[r²SCAN] Gd7Sc8OsO16 (R3m): calculated E_gap = 0.18 eV
[r2SCAN+rVV10] Y6C2N (C2/m): γ (most stable face and termination) = 0.99 J/m2, electron work function for the energetically most favorable surface orientation and termination = 3.85 eV